Calculations on clean GaN(10-10) with adsorbed GeH4 (coverage 1.01 per nm², reacted: split into GeH3 (on N) and H (on Ga), 1 Ge-H bond opened) with ωB97M-V//r2SCAN+rVV10 (remark: not checked against measurements; other products may be lower) yield an adsorption energy with surface reaction, referenced to the gas-phase molecule (exothermic negative) of -2.08 eV.